First-principles data

We ran r²SCAN on CdSe [#186] (WZ, [10-10] tension, other σij = 0) and found that its energy relative to the unstrained structure at 15% tensile strain is 85.3 meV atom⁻¹, its energy relative to the unstrained structure at 17.5% tensile strain is 113.4 meV atom⁻¹, its energy relative to the unstrained structure at 19.3% tensile strain is 134.4 meV atom⁻¹, its energy relative to the unstrained structure at 20% tensile strain is 143.0 meV atom⁻¹, its energy relative to the unstrained structure at 20.6% tensile strain is 150.3 meV atom⁻¹ and its energy relative to the unstrained structure at 21.2% tensile strain is 157.5 meV atom⁻¹.